Simulation summary

Formula	Space group	Functional	Plasma energy [eV]	r.m.s. Fermi speed [×10⁵ m/s]	Resistivity–mean free path product (ρλ) [×10⁻¹⁶ Ω m²]	Minimum unscreened plasma frequency [eV]	Largest principal value of ωp [eV]	Product of resistivity and electron mean free path along the most favourable axis [×10⁻¹⁶ Ω m²]
Ni-Cu-Au compound NiCu12Au3	P4/mmm	r2SCAN meta-GGA	6.22	8.93	12.0	6.06	6.30	11.7